Relaxed structures from a DFT study of Zn on Al's site next to interstitial Cu in Al2O3 (R-3c)

They can include metastable forms and reference structures, such as a clean host or a free molecule. Learned potentials proposed many of the starting structures, and made any amorphous part.

A periodic cell (Al75CuO114Zn, charge +1, net moment 1 μB), relaxed in HSE06:
191
Lattice="4.7529 10.9763 -4.3267 7.1293 -9.6043 -4.3267 -11.8822 -1.372 -4.3267" pbc="T T T"
O -0.732 -1.489 -11.899
O -0.93 1.371 -11.881
O 1.656 0.084 -11.835
Al -0.023 -0.014 -11.035
Al -0.002 -2.754 -10.569
Al -2.379 1.376 -10.57
Al 2.375 1.373 -10.436
O -1.647 -5.375 -9.734
O -3.828 -4.121 -9.738
O 0.918 -4.125 -9.732
O -1.649 -2.86 -9.736
O 3.098 -2.864 -9.747
O -4.019 -1.264 -9.742
O 0.718 -1.271 -9.737
O 5.484 -1.265 -9.746
O -1.461 -0.006 -9.736
O 3.306 -0.011 -9.722
O -4.018 1.262 -9.736
O 0.712 1.256 -9.717
O 5.489 1.256 -9.743
O -1.654 2.868 -9.739
O 3.109 2.871 -9.721
O -3.832 4.122 -9.73
O 0.919 4.13 -9.734
O -1.654 5.385 -9.73
Al -4.762 -5.477 -8.884
Al -0.001 -5.489 -8.889
Al -2.376 -1.378 -8.894
Al 2.371 -1.391 -8.903
Al 7.129 -1.378 -8.898
Al -4.743 2.745 -8.896
Al 4.771 2.749 -8.906
Al -0.013 2.759 -8.9
Al -2.371 6.865 -8.889
Al -4.786 -8.215 -8.379
Al -2.375 -4.119 -8.413
Al 2.372 -4.123 -8.412
Al -4.736 -0.005 -8.426
Al -0.016 0 -8.405
Al 4.761 -0.015 -8.411
Al 9.499 -0.001 -8.412
Al -2.377 4.125 -8.41
Al 2.386 4.131 -8.408
Al -4.777 8.197 -8.382
O -0.738 -6.764 -7.585
O -5.494 -6.739 -7.56
O -3.3 -5.487 -7.573
O 1.452 -5.498 -7.576
O -5.482 -4.228 -7.57
O -0.727 -4.235 -7.572
O 4.017 -4.231 -7.571
O -3.09 -2.638 -7.573
O 1.643 -2.643 -7.573
O 6.407 -2.637 -7.577
O -5.631 -1.396 -7.583
O -0.919 -1.372 -7.566
O 3.84 -1.411 -7.613
O 8.585 -1.372 -7.576
O -3.1 -0.116 -7.573
O 1.651 -0.128 -7.618
O 6.403 -0.118 -7.574
O -5.439 1.49 -7.577
O -0.759 1.496 -7.602
O 4.04 1.495 -7.622
O 8.776 1.484 -7.573
O 6.22 2.747 -7.58
O -3.291 2.756 -7.569
O 1.442 2.751 -7.617
O -5.484 3.999 -7.565
O -0.731 4.016 -7.571
O 4.055 4.033 -7.61
O 8.776 4.009 -7.57
O -7.859 5.593 -7.571
O -3.11 5.609 -7.573
O 1.652 5.602 -7.568
O -5.682 6.842 -7.561
O -0.925 6.865 -7.573
O -3.114 8.137 -7.585
O -0.918 -9.585 -7.522
O -3.137 -8.341 -7.502
Al -7.051 1.406 -6.753
Al 2.378 1.372 -6.844
Al -7.137 -6.854 -6.724
Al 2.379 -6.861 -6.727
Al -2.379 -6.84 -6.713
Al -4.725 -2.76 -6.735
Al -0.004 -2.747 -6.73
Al 4.76 -2.748 -6.738
Al 9.506 -2.728 -6.734
Al -2.38 1.372 -6.735
Al 7.134 1.368 -6.736
Al -4.755 5.48 -6.724
Al 0.001 5.495 -6.732
Al 4.755 5.498 -6.739
Al -2.362 9.598 -6.719
Al -7.044 -1.374 -6.275
Al -2.376 -1.369 -6.251
Al 2.384 -1.398 -6.281
Al 7.135 -1.377 -6.255
Al -0.022 2.75 -6.275
Al 4.78 2.766 -6.287
Al 2.378 6.865 -6.254
Al 2.381 -9.604 -6.246
Al -4.76 -5.485 -6.244
Al 0.005 -5.485 -6.25
Al 4.728 -5.472 -6.246
Al -9.541 2.806 -6.248
Al -4.731 2.752 -6.249
Al 7.126 6.844 -6.248
Al -2.378 6.854 -6.248
O 3.21 0.049 -5.571
O 3.114 2.749 -5.567
O 0.837 1.324 -5.55
O 3.104 -8.119 -5.407
O 0.927 -6.859 -5.422
O 5.657 -6.855 -5.4
O -1.648 -5.592 -5.417
O 3.097 -5.597 -5.406
O 7.838 -5.602 -5.38
O -8.78 -3.987 -5.406
O -4.023 -4.004 -5.409
O 0.727 -4.002 -5.41
O 5.477 -4.007 -5.406
O 3.3 -2.752 -5.409
O -6.203 -2.745 -5.409
O -1.452 -2.739 -5.409
O -4.022 -1.486 -5.408
O 0.742 -1.476 -5.397
O 5.496 -1.5 -5.411
O -8.767 -1.409 -5.41
O -6.395 0.124 -5.391
O -1.663 0.113 -5.404
O -8.652 1.349 -5.395
O -3.833 1.375 -5.406
O 5.687 1.38 -5.425
O -6.414 2.622 -5.416
O -1.655 2.636 -5.405
O -4.026 4.227 -5.405
O 0.727 4.215 -5.399
O 5.492 4.235 -5.409
O -1.455 5.487 -5.41
O 3.308 5.508 -5.41
O 0.73 6.744 -5.412
O 5.485 6.752 -5.406
O 3.102 8.347 -5.41
O 0.917 9.599 -5.412
Al 4.737 -8.234 -4.554
Al -2.374 -4.111 -4.569
Al 2.374 -4.116 -4.568
Al -4.737 -0.002 -4.561
Al -0.014 0.013 -4.589
Al 4.777 -0.008 -4.606
Al -2.379 4.118 -4.566
Al 2.394 4.133 -4.603
Al 4.74 8.219 -4.558
Zn 2.42 1.368 -4.403
Al -9.537 0.003 -4.274
Al 2.38 -6.854 -4.087
Al -4.752 -2.743 -4.088
Al -0.006 -2.74 -4.092
Al 4.752 -2.743 -4.092
Al -7.097 1.366 -4.069
Al -2.378 1.376 -4.088
Al -0.001 5.489 -4.093
Al 4.758 5.486 -4.092
O -5.48 -1.259 -3.25
O 1.653 -5.375 -3.245
O -0.922 -4.108 -3.249
O 3.828 -4.106 -3.237
O -3.108 -2.858 -3.248
O 1.64 -2.871 -3.243
O -0.74 -1.261 -3.241
O 4.021 -1.244 -3.245
O 1.431 -0.055 -3.171
O -3.296 0.001 -3.243
O -5.469 1.261 -3.241
O -0.718 1.261 -3.233
O 4.181 1.274 -3.247
O -3.103 2.856 -3.24
O 1.592 2.889 -3.168
O -0.937 4.132 -3.241
O 3.821 4.097 -3.249
O 1.651 5.383 -3.249
Al -2.395 -1.381 -2.406
Al 2.384 -1.445 -2.402
Al -0.083 2.775 -2.379
Cu 2.371 1.375 -2.221
Al -0.052 -0.046 -1.9
O 0.929 -1.379 -1.05
O -1.67 -0.115 -1.072
O 0.688 1.446 -0.986

A periodic cell (Al75CuO114Zn), relaxed in HSE06:
191
Lattice="4.7529 10.9763 -4.3267 7.1293 -9.6043 -4.3267 -11.8822 -1.372 -4.3267" pbc="T T T"
O -0.735 -1.506 -11.898
O 1.661 0.108 -11.868
O -0.96 1.269 -11.942
Al 0.001 -0.053 -11.064
Cu 0 2.744 -10.975
Al -0.003 -2.761 -10.576
Al -2.412 1.34 -10.576
Al 2.422 1.357 -10.576
O -1.645 -5.374 -9.729
O -3.829 -4.098 -9.731
O 0.92 -4.118 -9.733
O -1.647 -2.855 -9.734
O 3.096 -2.849 -9.741
O -4.026 -1.259 -9.738
O 0.724 -1.267 -9.733
O 5.481 -1.258 -9.74
O -1.449 0 -9.729
O 3.307 -0.008 -9.729
O -4.037 1.257 -9.729
O 0.766 1.252 -9.674
O 5.481 1.259 -9.738
O -1.675 2.827 -9.674
O 3.101 2.862 -9.729
O -3.836 4.123 -9.733
O 0.909 4.154 -9.674
O -1.652 5.371 -9.729
Al -4.756 -5.452 -8.898
Al 0.002 -5.492 -8.895
Al -2.381 -1.376 -8.895
Al 2.378 -1.374 -8.89
Al 7.125 -1.363 -8.894
Al -4.755 2.744 -8.89
Al 4.759 2.743 -8.895
Al -2.378 6.866 -8.895
Al -4.753 -8.232 -8.829
Al 0 2.744 -8.689
Al -2.372 -4.116 -8.412
Al 2.359 -4.107 -8.411
Al -4.753 0.003 -8.415
Al 0 -0.018 -8.399
Al 4.751 -0.001 -8.415
Al 9.499 -0.008 -8.42
Al -2.392 4.126 -8.399
Al 2.393 4.126 -8.399
Al -4.755 8.229 -8.412
O -0.893 -9.62 -7.571
O -2.996 -8.326 -7.615
O -5.55 -6.663 -7.615
O -0.704 -6.743 -7.571
O 1.455 -5.484 -7.569
O -5.48 -4.195 -7.571
O -0.726 -4.229 -7.569
O 3.976 -4.2 -7.569
O -3.102 -2.631 -7.573
O 1.637 -2.623 -7.575
O 6.397 -2.606 -7.575
O -5.667 -1.368 -7.575
O -0.924 -1.38 -7.575
O 3.827 -1.368 -7.572
O 8.583 -1.372 -7.571
O -3.105 -0.112 -7.582
O 1.648 -0.107 -7.559
O 6.395 -0.107 -7.575
O -5.475 1.487 -7.572
O 4.026 1.483 -7.582
O 8.75 1.468 -7.571
O -3.294 2.743 -7.559
O 6.206 2.745 -7.573
O -5.467 4.011 -7.575
O 4.034 4.007 -7.575
O -7.854 5.598 -7.569
O -3.11 5.606 -7.575
O 1.646 5.597 -7.559
O -5.676 6.86 -7.569
O -0.921 6.862 -7.582
O -3.104 8.119 -7.573
O -3.3 -5.475 -7.541
O -0.717 1.471 -7.525
O 1.462 2.76 -7.525
O -0.745 4.002 -7.525
O 8.768 3.996 -7.541
Al 2.378 -6.858 -6.73
Al -7.176 -6.834 -6.737
Al -2.33 -6.833 -6.737
Al -4.751 -2.725 -6.732
Al -0.004 -2.745 -6.727
Al 4.745 -2.742 -6.735
Al 9.506 -2.746 -6.73
Al -7.124 1.378 -6.735
Al -2.385 1.359 -6.717
Al 2.392 1.372 -6.717
Al 7.112 1.365 -6.732
Al -4.752 5.493 -6.727
Al -0.008 5.503 -6.717
Al 4.756 5.486 -6.727
Al -2.361 9.593 -6.732
Al 2.374 -9.608 -6.254
Al 4.755 -5.483 -6.259
Al -7.124 -1.372 -6.254
Al -2.379 -1.382 -6.256
Al 7.127 -1.367 -6.254
Al -9.503 2.74 -6.26
Al 4.764 2.747 -6.256
Al -2.384 6.869 -6.256
Al 0.016 -5.482 -6.25
Al -4.763 -5.441 -6.249
Al 2.372 -1.372 -6.248
Al -4.751 2.748 -6.248
Al 0 2.744 -6.154
Al 2.379 6.857 -6.248
Al 7.116 6.872 -6.25
O 3.087 -8.126 -5.404
O 0.921 -6.859 -5.407
O 5.582 -6.868 -5.395
O -1.641 -5.599 -5.406
O 3.1 -5.597 -5.403
O 7.896 -5.516 -5.395
O -8.779 -4.005 -5.407
O -4.023 -3.992 -5.403
O 0.731 -4.004 -5.406
O 5.47 -3.982 -5.412
O -1.457 -2.754 -5.414
O -6.207 -2.743 -5.411
O 3.29 -2.733 -5.404
O -8.764 -1.495 -5.404
O -4.027 -1.484 -5.413
O 0.723 -1.491 -5.413
O 5.479 -1.475 -5.412
O -6.394 0.109 -5.412
O -1.665 0.093 -5.435
O 3.11 0.11 -5.409
O -8.56 1.371 -5.412
O -3.836 1.368 -5.409
O 0.923 1.37 -5.374
O 5.675 1.371 -5.413
O -6.389 2.634 -5.404
O -1.652 2.632 -5.374
O 3.129 2.628 -5.435
O -4.029 4.236 -5.413
O 0.729 4.231 -5.374
O 5.49 4.231 -5.414
O -1.464 5.512 -5.435
O 3.306 5.488 -5.413
O 0.726 6.755 -5.409
O 5.479 6.751 -5.406
O 3.099 8.332 -5.404
O 0.915 9.599 -5.412
Al 4.724 -8.252 -4.571
Al -2.375 -4.114 -4.563
Al 2.379 -4.112 -4.568
Al -9.474 -0.015 -4.571
Al -4.758 -0.008 -4.567
Al -0.023 -0.033 -4.566
Al 4.763 0 -4.567
Al 2.417 4.113 -4.566
Al -2.394 4.153 -4.566
Al 4.749 8.232 -4.568
Al 2.375 -6.856 -4.086
Al 0.001 -2.763 -4.084
Al -4.751 -2.745 -4.088
Al 4.749 -2.733 -4.093
Al -7.118 1.371 -4.093
Al -2.41 1.357 -4.085
Al 2.406 1.351 -4.085
Al 0.004 5.525 -4.085
Al 4.769 5.499 -4.084
O -0.802 1.104 -3.286
O 1.822 2.87 -3.286
O -1.02 4.26 -3.286
O 1.649 -5.374 -3.242
O -0.923 -4.131 -3.248
O 3.816 -4.098 -3.245
O -3.105 -2.862 -3.246
O 1.645 -2.857 -3.242
O -5.48 -1.268 -3.249
O -0.727 -1.316 -3.242
O 4.026 -1.258 -3.245
O -3.318 -0.016 -3.248
O 1.459 -0.011 -3.25
O -5.479 1.259 -3.245
O 4.05 1.252 -3.248
O -3.116 2.858 -3.25
O 3.88 4.145 -3.242
O 1.656 5.386 -3.25
Zn 0 2.744 -2.792
Al -2.374 -1.379 -2.408
Al 2.374 -1.371 -2.403
Al -0.005 0 -1.933
O 0.921 -1.376 -1.076
O -1.663 -0.132 -1.086
O 0.781 1.409 -1.068

A periodic cell (Al75CuO114Zn, charge +1, net moment 1 μB), relaxed in DD-r2SCAN (32.2% exact exchange):
191
Lattice="4.7188 10.8976 -4.2966 7.0782 -9.5354 -4.2966 -11.797 -1.3622 -4.2966" pbc="T T T"
O -0.726 -1.476 -11.818
O 1.647 0.09 -11.76
O -0.913 1.361 -11.809
Al -0.019 -0.012 -10.962
Al -0.003 -2.732 -10.499
Al -2.362 1.367 -10.499
Al 2.359 1.364 -10.364
O -1.63 -5.328 -9.661
O -3.801 -4.09 -9.67
O 0.914 -4.092 -9.666
O -1.638 -2.835 -9.669
O 3.078 -2.841 -9.681
O -3.993 -1.254 -9.673
O 0.714 -1.261 -9.672
O 5.446 -1.257 -9.679
O -1.451 -0.004 -9.672
O 3.282 -0.012 -9.654
O 0.708 1.248 -9.651
O 5.451 1.248 -9.672
O -3.991 1.254 -9.669
O -1.642 2.846 -9.675
O 3.087 2.851 -9.651
O -3.805 4.092 -9.663
O 0.91 4.101 -9.666
O -1.643 5.348 -9.664
Al -4.726 -5.436 -8.821
Al 0.004 -5.442 -8.822
Al -2.361 -1.365 -8.833
Al 2.355 -1.381 -8.843
Al 7.079 -1.369 -8.835
Al -4.711 2.726 -8.832
Al -0.013 2.738 -8.838
Al 4.737 2.729 -8.84
Al -2.358 6.816 -8.828
Al -2.357 -4.085 -8.354
Al 2.36 -4.093 -8.356
Al -4.706 -0.002 -8.367
Al 4.727 -0.015 -8.352
Al 9.433 -0.002 -8.355
Al -2.361 4.096 -8.354
Al -4.746 -8.151 -8.324
Al -0.016 0 -8.35
Al 2.367 4.1 -8.348
Al -4.745 8.143 -8.332
O 3.814 -1.402 -7.56
O 1.639 -0.128 -7.567
O -0.756 1.484 -7.553
O 4.009 1.482 -7.567
O 1.432 2.731 -7.563
O 4.023 4.001 -7.552
O -0.905 -9.513 -7.461
O -5.454 -6.689 -7.508
O -0.726 -6.704 -7.517
O 1.446 -5.454 -7.522
O -3.276 -5.445 -7.519
O -5.445 -4.195 -7.518
O -0.722 -4.199 -7.52
O 3.993 -4.201 -7.519
O -3.074 -2.617 -7.521
O 1.632 -2.626 -7.525
O 6.362 -2.619 -7.524
O -5.604 -1.379 -7.529
O -0.915 -1.362 -7.517
O 8.524 -1.362 -7.523
O -3.082 -0.114 -7.522
O 6.357 -0.117 -7.52
O -5.406 1.479 -7.521
O 8.715 1.472 -7.52
O -3.268 2.736 -7.517
O 6.176 2.725 -7.524
O -5.443 3.973 -7.514
O -0.727 3.987 -7.518
O 8.717 3.98 -7.519
O -7.802 5.553 -7.518
O -3.089 5.569 -7.524
O 1.637 5.559 -7.513
O -5.64 6.797 -7.513
O -0.92 6.816 -7.52
O -3.094 8.083 -7.537
O -3.114 -8.277 -7.448
Al 2.36 1.361 -6.794
Al -7.086 -6.805 -6.677
Al -2.361 -6.787 -6.662
Al 2.364 -6.81 -6.679
Al -4.697 -2.737 -6.688
Al -0.004 -2.727 -6.685
Al 4.726 -2.73 -6.691
Al 9.438 -2.709 -6.686
Al -7 1.404 -6.688
Al -2.364 1.361 -6.689
Al 7.082 1.358 -6.687
Al -4.721 5.444 -6.678
Al 0 5.454 -6.683
Al 4.721 5.456 -6.689
Al -2.345 9.529 -6.669
Al 2.363 -9.533 -6.203
Al -4.727 -5.445 -6.201
Al 0.004 -5.447 -6.204
Al 4.699 -5.436 -6.204
Al -6.999 -1.362 -6.227
Al -2.362 -1.361 -6.209
Al 2.366 -1.393 -6.242
Al 7.083 -1.367 -6.212
Al -4.694 2.735 -6.205
Al -0.022 2.729 -6.234
Al 4.74 2.743 -6.239
Al -9.458 2.788 -6.19
Al -2.36 6.805 -6.207
Al 2.361 6.811 -6.209
Al 7.075 6.794 -6.206
O 3.185 0.045 -5.532
O 0.823 1.309 -5.518
O 3.088 2.717 -5.517
O 3.085 -8.062 -5.369
O 0.922 -6.811 -5.38
O 5.627 -6.81 -5.364
O -1.638 -5.551 -5.374
O 3.08 -5.559 -5.367
O -8.719 -3.953 -5.375
O -3.998 -3.975 -5.371
O 0.721 -3.979 -5.372
O 5.44 -3.98 -5.368
O -6.164 -2.724 -5.372
O -1.448 -2.724 -5.374
O 3.275 -2.735 -5.372
O -3.997 -1.474 -5.372
O 0.73 -1.477 -5.374
O 5.456 -1.489 -5.373
O -8.714 -1.379 -5.385
O -6.349 0.124 -5.352
O -1.653 0.108 -5.368
O -3.805 1.366 -5.369
O 5.638 1.37 -5.379
O -6.355 2.615 -5.372
O -1.643 2.616 -5.369
O -3.993 4.199 -5.368
O 0.724 4.179 -5.357
O 5.45 4.203 -5.37
O -1.444 5.447 -5.373
O 3.282 5.464 -5.368
O 0.725 6.694 -5.372
O 5.445 6.703 -5.369
O 3.079 8.283 -5.371
O 0.91 9.53 -5.373
O 7.787 -5.562 -5.341
O -8.562 1.376 -5.311
Al -0.014 -0.002 -4.561
Al 4.737 -0.011 -4.572
Al 2.379 4.095 -4.563
Al 4.708 -8.178 -4.525
Al -2.362 -4.083 -4.535
Al 2.355 -4.091 -4.537
Al -4.705 0.001 -4.527
Al -2.359 4.088 -4.534
Al 4.706 8.16 -4.527
Zn 2.375 1.334 -4.371
Al -9.45 0.019 -4.24
Al 2.364 -6.809 -4.059
Al -4.721 -2.723 -4.06
Al -0.011 -2.728 -4.068
Al 4.716 -2.724 -4.065
Al -2.359 1.364 -4.061
Al 0.003 5.448 -4.064
Al 4.724 5.447 -4.062
Al -7.051 1.37 -4.037
O 1.642 -5.342 -3.221
O -0.918 -4.084 -3.224
O 3.801 -4.077 -3.215
O 1.623 -2.861 -3.225
O -3.091 -2.841 -3.224
O -5.442 -1.25 -3.227
O -0.751 -1.265 -3.224
O 3.987 -1.233 -3.225
O 1.397 -0.093 -3.191
O -3.274 0.001 -3.221
O -5.431 1.255 -3.217
O -0.712 1.251 -3.213
O 4.112 1.275 -3.201
O -3.077 2.834 -3.217
O -0.924 4.1 -3.219
O 3.798 4.07 -3.218
O 1.641 5.339 -3.22
O 1.6 2.852 -3.135
Al -2.383 -1.375 -2.39
Al 2.354 -1.439 -2.402
Al -0.076 2.754 -2.368
Cu 2.359 1.368 -2.206
Al -0.051 -0.056 -1.908
O 0.92 -1.369 -1.05
O -1.652 -0.114 -1.068
O 0.721 1.434 -1.012

A periodic cell (Al75CuO114Zn), relaxed in DD-r2SCAN (32.2% exact exchange):
191
Lattice="4.7188 10.8976 -4.2966 7.0782 -9.5354 -4.2966 -11.797 -1.3622 -4.2966" pbc="T T T"
O -0.946 1.269 -11.862
O -0.731 -1.494 -11.815
O 1.647 0.107 -11.785
Al -0.001 -0.053 -10.986
Cu -0.001 2.724 -10.872
Al -0.003 -2.741 -10.503
Al -2.397 1.332 -10.502
Al 2.404 1.345 -10.502
O -1.634 -5.336 -9.66
O -3.803 -4.07 -9.662
O 0.912 -4.089 -9.664
O -1.636 -2.835 -9.665
O 3.074 -2.828 -9.672
O -3.997 -1.251 -9.669
O 0.719 -1.259 -9.664
O 5.441 -1.251 -9.671
O -1.439 0.001 -9.662
O 3.282 -0.009 -9.661
O -4.009 1.248 -9.661
O 5.441 1.251 -9.669
O 3.077 2.84 -9.662
O -3.81 4.093 -9.664
O -1.639 5.332 -9.662
O 0.76 1.243 -9.604
O -1.663 2.806 -9.604
O 0.902 4.124 -9.604
Al 0.001 -5.453 -8.832
Al -4.723 -5.417 -8.836
Al -2.364 -1.366 -8.831
Al 2.36 -1.365 -8.825
Al 7.073 -1.355 -8.83
Al -4.722 2.724 -8.825
Al 4.724 2.723 -8.831
Al -2.362 6.816 -8.831
Al -4.719 -8.173 -8.745
Al -0.001 2.724 -8.619
Al -2.356 -4.087 -8.354
Al 2.342 -4.079 -8.352
Al -4.72 0.002 -8.356
Al 4.716 -0.002 -8.356
Al 9.43 -0.009 -8.361
Al -4.722 8.17 -8.354
Al 0 -0.018 -8.34
Al -2.376 4.095 -8.34
Al 2.374 4.096 -8.34
O -2.986 -8.264 -7.565
O -5.507 -6.627 -7.565
O -0.889 -9.55 -7.517
O -0.701 -6.696 -7.518
O -3.277 -5.437 -7.488
O 1.445 -5.445 -7.515
O -5.442 -4.168 -7.517
O -0.722 -4.198 -7.515
O 3.947 -4.17 -7.514
O -3.081 -2.613 -7.519
O 1.624 -2.606 -7.521
O 6.35 -2.589 -7.521
O -5.626 -1.359 -7.522
O -0.917 -1.37 -7.522
O 3.799 -1.359 -7.518
O 8.521 -1.362 -7.517
O -3.084 -0.111 -7.529
O 1.635 -0.107 -7.505
O 6.348 -0.106 -7.522
O -5.437 1.475 -7.518
O -0.712 1.459 -7.47
O 3.996 1.472 -7.529
O 8.689 1.458 -7.517
O -3.27 2.723 -7.505
O 1.451 2.741 -7.47
O 6.162 2.725 -7.519
O -5.429 3.982 -7.521
O -0.741 3.974 -7.47
O 4.003 3.978 -7.522
O 8.706 3.968 -7.488
O -7.798 5.557 -7.515
O -3.088 5.565 -7.522
O 1.633 5.556 -7.505
O -5.635 6.81 -7.515
O -0.914 6.812 -7.529
O -3.083 8.061 -7.519
Al -7.124 -6.784 -6.69
Al -2.314 -6.785 -6.69
Al 2.361 -6.809 -6.681
Al -4.717 -2.706 -6.683
Al -0.004 -2.726 -6.679
Al 4.71 -2.723 -6.686
Al 9.438 -2.727 -6.681
Al -2.369 1.349 -6.667
Al -7.074 1.368 -6.686
Al 2.375 1.361 -6.667
Al 7.061 1.355 -6.683
Al 4.721 5.446 -6.679
Al -4.718 5.453 -6.679
Al -0.008 5.463 -6.667
Al -2.345 9.524 -6.683
Al 2.356 -9.54 -6.21
Al -4.727 -5.401 -6.205
Al 0.015 -5.443 -6.206
Al 4.722 -5.445 -6.216
Al -7.074 -1.363 -6.21
Al -2.363 -1.373 -6.212
Al 2.355 -1.362 -6.204
Al 7.075 -1.358 -6.21
Al -9.436 2.719 -6.216
Al -4.717 2.728 -6.204
Al 4.729 2.727 -6.212
Al -2.368 6.819 -6.212
Al 2.361 6.807 -6.204
Al 7.065 6.821 -6.206
Al -0.001 2.724 -6.107
O 3.066 -8.069 -5.365
O 0.912 -6.81 -5.368
O 5.546 -6.819 -5.357
O -1.629 -5.559 -5.368
O 3.078 -5.557 -5.364
O 7.837 -5.481 -5.357
O -8.716 -3.978 -5.368
O -3.994 -3.964 -5.364
O 0.725 -3.977 -5.368
O 5.43 -3.954 -5.373
O -6.164 -2.724 -5.372
O -1.448 -2.734 -5.376
O 3.265 -2.714 -5.365
O -8.702 -1.483 -5.365
O -3.998 -1.473 -5.375
O 0.718 -1.48 -5.374
O 5.44 -1.464 -5.372
O -6.348 0.107 -5.372
O -1.653 0.091 -5.395
O 3.087 0.108 -5.369
O -8.5 1.36 -5.373
O -3.81 1.358 -5.369
O 5.633 1.361 -5.375
O -6.343 2.616 -5.365
O 3.106 2.61 -5.395
O -4 4.204 -5.374
O 5.451 4.2 -5.376
O 3.281 5.448 -5.374
O -1.455 5.472 -5.395
O 0.721 6.706 -5.369
O 5.44 6.703 -5.368
O 3.076 8.271 -5.365
O 0.907 9.53 -5.372
O 0.916 1.359 -5.335
O -1.641 2.613 -5.335
O 0.723 4.2 -5.335
Al 4.692 -8.192 -4.54
Al -2.358 -4.084 -4.529
Al 2.361 -4.083 -4.535
Al -9.409 -0.013 -4.54
Al -4.724 -0.008 -4.533
Al -0.023 -0.032 -4.531
Al 4.727 0 -4.533
Al -2.376 4.122 -4.531
Al 2.398 4.083 -4.531
Al 4.714 8.173 -4.535
Al 2.357 -6.808 -4.057
Al -4.717 -2.726 -4.059
Al 0.001 -2.743 -4.056
Al 4.715 -2.714 -4.064
Al -2.391 1.347 -4.054
Al 2.387 1.342 -4.054
Al -7.068 1.36 -4.064
Al 0.002 5.483 -4.054
Al 4.734 5.459 -4.056
O -0.796 1.098 -3.261
O 1.805 2.849 -3.261
O -1.011 4.226 -3.261
O 1.636 -5.337 -3.219
O -0.916 -4.101 -3.224
O 3.789 -4.07 -3.221
O -3.083 -2.841 -3.222
O 1.633 -2.837 -3.218
O -5.443 -1.26 -3.225
O -0.722 -1.308 -3.218
O 3.996 -1.25 -3.221
O -3.293 -0.017 -3.224
O 1.449 -0.011 -3.225
O 4.02 1.243 -3.224
O -5.441 1.25 -3.221
O -3.094 2.836 -3.225
O 3.852 4.115 -3.218
O 1.643 5.347 -3.225
Zn -0.001 2.724 -2.742
Al -2.357 -1.37 -2.389
Al 2.357 -1.362 -2.384
Al -0.006 0.001 -1.919
O 0.913 -1.366 -1.067
O -1.651 -0.131 -1.077
O 0.772 1.402 -1.061
